When HfZr4VN6 [Pm] is calculated with DFT (PBEsol), the volume per atom is 11.2 Å³ per atom.

When Ge6 Si5 Sn1 [#8] is calculated with vdW-DF-cx (remark: doubtful: it includes the strain energy of another functional's geometry), the formation energy from the elements is 0.05 eV atom⁻¹.

We ran DFT (PBE) on Cs3NiCl5 [I4/mcm] and found that its volume per atom is 37.4 Å³ per atom.

We ran DFT (r2SCAN) on ordered Hg0.5Mg0.5S [#156] and found that its calculated bandgap is 1.18 eV.